Crystal	Symmetry	System	Theory	Result	measured
SrEu(CO3)2	R-3	-	r2SCAN+U, with Eu²⁺ and U = 5 eV	bottom of the unoccupied 4f states (r2SCAN+U) 12.7 eV; top of the occupied 4f states (r2SCAN+U) 2.1 eV	-
Co2VGe	Fm-3m	-	DFT (r2SCAN)	calculated band gap 0.00 eV	-
RbAl(SO4)2	P-3m1	-	DFT (r2SCAN)	mean atomic volume 14.4 Å³/atom	-
CrMoO4	P-421m	-	DFT (r2SCAN)	mean atomic volume 10.6 Å³/atom	-
CdThBr6	P-31c	-	r2SCAN+D4	mass per unit volume 4.91 g/cm^3	-
Na2PbCdO4	C2/m	-	DFT (r2SCAN)	mass per unit volume 6.81 g/cm^3; signed distance to the hull of all other phases (positive above) 3 meV/atom; atomisation energy per atom 3.61 eV per atom	-
ScTe	P63/mmc	no spin	DFT (r2SCAN)	mass per unit volume 5.64 g/cm^3; atomisation energy per atom 4.47 eV per atom; N(EF) 0.587 per eV per atom	ScTe (hexagonal, P63/mmc): density 5.65 g/cm³ (298 K)
LaNi3B2	P6/mmm	-	DFT (r2SCAN)	heat of formation -0.31 eV per atom	-
Na5Co2F12	P-1	-	r2SCAN+U	mean atomic volume 12.6 Å³/atom	-
ZrVAs	I4/mmm	-	DFT (PBE)	mean atomic volume 16.8 Å³/atom	-
NaLaMgTeO6	P21/m	-	diffusion Monte Carlo on cohesion (with LDA's fixed nodes)	E_coh (DMC) 4.78 eV per atom	-
zabuyelite (Li2CO3)	C2/c	-	DD-r2SCANH	offset of the lowest direct gap above the band gap computed with DD-r²SCANH 0.16 eV	-